crystal & symmetry & system & theory & work function [eV] \\
\hline
Ni5GeAs2 & - & (001)-cut slab, ~11 Å thick, indexed on the ordered crystal's axes & LDA & 5.0 \\
Ag3Cu & P4/nmm & (100) surface, 8.5 Å film & HSE06 & 4.1 \\
CaLa4N4 (calcium lanthanum nitride) & No. 87 & (101) face, 8.9 Å thick layer & WC & 0.7 \\
SnSi8C (010) surface & No. 8 & 7.4 Å thick layer & PBEsol & 4.8 \\
V5Al2 intermetallic & No. 12 & (001) face, 6.6 Å thick layer & r2SCAN & 3.5 \\
PdTl2 intermetallic & No. 140 & (101) face, 4.4 Å thick layer & SG4 & 3.8 \\
LaCu2F6 (lanthanum copper fluoride) & No. 12 & (010) face, 6.1 Å thick layer & PBEsol & 5.2 \\
ordered Mg2In2.5Ga0.5 (110) surface & No. 123 & 9.1 Å thick layer & N12 & 3.7 \\